DFT (PBEsol) predicts that O substituting for N in Ta2CN [Cmc21] (1 in 8) has a substitution energy of -1.7 eV.

r2SCAN meta-GGA predicts that CaYAuSn(110) surface [F-43m, #216] (10.3 Å film) has a surface energy per unit area of 0.7 J m⁻².

PBEsol+SOC gives BaCrS3(10-10) surface [P6_3/mmc, #194] (5.7 Å film) an electronic DOS in a window of about ±0.2 eV centered on the Fermi energy of 0.653 states/eV per atom, a largest local magnetic moment (spin contribution) of 1.844 Bohr magnetons and a maximum absolute m_orb over all atomic sites of 0.017 Bohr magnetons.

HSE06 hybrid DFT predicts that Mg3ZnAl3(10-11) surface [P6_3/m, #176] (7.7 Å film) has a WF of 4.0 eV.

SCAN+rVV10 predicts that Y3Rh2PdIn3 [P-62m] (remark: doubtful: it includes the strain energy of another functional's geometry) has an enthalpy of formation of -0.9 eV atom⁻¹.

vdW-DF2 gives Sb substituting for Fe in L12 Fe3Pt [Pm-3m] (1 in 24) (remark: doubtful: the cells may differ in a second way, such as a distortion that only some of them made, so their differences needn't come from the stated change) an electronic DOS in a window of about ±0.4 eV centered on the Fermi energy of 1.182 states/eV per atom, a spin polarization near the Fermi level of -34.56 %, a net spin magnetisation per cell of 61.2 Bohr magnetons and a largest local magnetic moment (spin contribution) of 2.693 Bohr magnetons.

DFT (PBEsol) predicts that a neutral Pd vacancy defect (Vac_Pd) in Fe4RhPd4 [I4/mmm, #139] (27-atom cell, from the pure elements) has a defect formation energy of 1.9 eV.

TM gives a neutral F interstitial in In2AlSb3 [Pmmn] (24-atom cell) an electronic DOS in a window of about ±0.4 eV centered on the Fermi energy of 0.351 states/eV per atom.

r2SCAN meta-GGA gives Cs2HfBr4ClI [I4mm, #107] a hole effective mass (harmonic mean over directions) of 0.931 m0, a G_VRH of 6.05 GPa, a Young's modulus (Voigt–Reuss–Hill average) of 15.28 GPa, a second-order elastic constant C11 of 19.29 GPa, a second-order elastic constant C12 of 4.71 GPa and a second-order elastic constant C13 of 7.94 GPa.

HSE06+D3(BJ) gives a neutral S vacancy (site 9 of 10) in Hf2ZrNb2S10 [P3m1] (45-atom cell, from the pure elements) (remark: doubtful: it includes the strain energy of another functional's geometry) a defect formation energy of 2.0 eV.

DFT (PBEsol) gives In6N3PAs2 [P3m1, #156] an electronic DOS in a window of about ±0.4 eV centered on the Fermi energy of 0.146 states/eV per atom.

r2SCAN meta-GGA gives the neutral La self-interstitial (La_i) in La6IrO12 [R-3, #148] (38-atom cell) a net spin magnetisation per cell of 3 Bohr magnetons.